Calculations on indium monoantimonide-I (+1% equibiaxial strain in (001)) with DFT (r2SCAN) yield a Tr(κL)/3 at 300 K of 15.47 W/m-K, a 300 K lattice thermal conductivity (LTC) transverse to the c axis of 15.62 W/m-K, a κL along the c axis at 300 K of 15.18 W/m-K and a mean κ_lat of the monoisotopic crystal at T = 300 K of 15.57 W/m-K. Experiment gives unstrained InSb (F-43m) a thermal conductivity of 15.5 W/(m K) (lattice part), a thermal conductivity of 16 W/(m K) (300 K, lattice part) and a thermal conductivity of 0.18 W/(cm K), or 18 W/(m K) (300 K). With hybrid DFT (HSE06), we obtain for WInO4 (No. 14) a bulk modulus of 203 GPa. With optPBE-vdW, we obtain for LaFeCo2 (No. 166) a mean density of states in a window of roughly ±0.2 eV centred on EF of 1.194 states/eV per atom, a ⟨vF⟩ of 2.220 10⁵ m/s, an electron spin polarization in an energy window around EF of -26.41 % and a max. atomic spin moment ms of 1.991 μB. Calculations on Si3GeSn2 (P3m1) with DFT (PBEsol) yield an elastic tensor component C33 of 137.0 GPa, an elastic tensor component C44 of 36.92 GPa, a Poisson's ratio (Voigt–Reuss–Hill average) of 0.241, a Vickers hardness (empirical model) of 6.182 GPa, a longitudinal wave velocity of the polycrystalline aggregate of 5.250 km s⁻¹ and a transverse sound velocity vt of the polycrystalline aggregate of 3.066 km s⁻¹. With SevenNet-0 (machine-learned potential), we obtain for Ta2CuPdAl2 (No. 12) a lowest Γ-point phonon frequency excluding acoustic modes (imaginary reported as negative) of 76.95 cm^-1. Calculations on TaW2MoAs4 (No. 25) with DFT (r2SCAN) yield a formation enthalpy of -0.16 eV per atom. Calculations on V3Ta2MoC6 (No. 99) with DFT (r2SCAN) yield a mean density of states in a window of roughly ±0.4 eV centred on EF of 0.470 states/eV per atom. With HISS, we obtain for Ca4ZnO5 (No. 79) (remark: without LO-TO splitting) a maximum zone-center phonon frequency (no LO-TO splitting) of 473 cm^-1. Calculations on HgCPN (P21/m) with optPBE-vdW yield a direction-averaged hole mass mh (harmonic mean) of 1.213 mₑ. Calculations on BaTeSe2 (P4mm) (+2% biaxial strain in the (001) plane) with BEEF-vdW (remark: doubtful: the k-points may have missed a band edge, or a crossing of bands) yield a mean density of states in a window of roughly ±0.2 eV centred on EF of 0.092 states/eV per atom. With HISS, we obtain for LaAg2GeSi (No. 107) (-1.2% equibiaxial strain in (001)) a mean density of states in a window of roughly ±0.2 eV centred on EF of 0.178 states/eV per atom, an E_strained − E_unstrained of 3.096 meV atom⁻¹ and a mean in-plane normal stress in the tension-positive convention of -2.167 GPa. With rVV10, we obtain for Sn2PbGeSe8 (No. 10) (sheared by +4.5% between the [100] and [010] axes) a mean nearest-neighbour distance of 2.791 angstrom, a shortest Sn–X distance (X in the first shell) of 2.778 angstrom and a longest Sn bond length in the first coordination shell of 2.890 angstrom.